Task: estimate the rev-vdW-DF2 result for the reaction Al(CH3)2(Cp)* → Al(CH3)2* + (Cp)* on Al-terminated D023-ZrAl3(110) (remark: the barrier may be far too high, as the path may not begin at the reactant's lowest pose).
Answer: stretched Al-C bond length in the TS geometry (bond breaking) 2.40 Å, rigid-slab imaginary frequency at the first-order saddle point, given as a positive number 82 cm-1, net Bader charge of the adsorbate at the transition state -1.11 e and zero-point energy contribution to the forward activation barrier -0.03 eV